First-principles data

VSnSe4, isolated sheet, +2% uniaxial strain along the shortest lattice vector
functional: GGA-PBEsol
net moment: 0.13 μB per atom

YMn2Si2 in I4/mmm
functional: LAK
net moment: 0.88 μB per atom

FePtNi6 in P4/mmm, -4.5% (001) biaxial strain
functional: r²SCAN
net moment: 0.92 μB per atom

SrMgVO4 in I4mm, under 15 GPa pressure
functional: GGA-PBE
net moment: 0.12 μB per atom

LaNi4As2 in P4_2/mnm
functional: GGA-PBE
net moment: 0.00 μB per atom

Fe2Pt3Pd3 in P4mm
functional: GGA-PBE
net moment: 1.07 μB per atom

Mn3Co3Pt2 in P4mm
functional: r²SCAN
remark: not the ground state
net moment: 2.26 μB per atom

PrBi2O4I in P4/mmm, under 4 GPa pressure
functional: PBE+U
net moment: 0.25 μB per atom

PbMnCl2I2, isolated sheet, isotropic in-plane strain of +4.8%
functional: GGA-PBEsol
net moment: 0.83 μB per atom

Hf3ReS4Se4 in P3m1, under 4 GPa pressure
functional: PBE+D3(BJ)
net moment: 0.02 μB per atom

RuNbO4 in Cmmm, +1.5% shear strain between [001] and [010]
functional: r²SCAN
net moment: 0.21 μB per atom

CoNiSi2 in Pmm2, sheared by +1.5% between the [001] and [010] axes
functional: r²SCAN
net moment: 0.11 μB per atom

colquiriite-type LiCaCrF6
functional: PBEsol+U
net moment: 0.33 μB per atom

CoFe in I4_1/amd
functional: GGA-PBE
net moment: 2.05 μB per atom
experimental value: CoFe (CsCl type (B2), Pm-3m): saturation moment per atom 2.35 μB (atomically ordered)

vanadium carbide in P-6m2, +2% (0001) biaxial strain
functional: LDA
net moment: 0.00 μB per atom

Fe2CoPd in P4/mmm
functional: r²SCAN
net moment: 2.07 μB per atom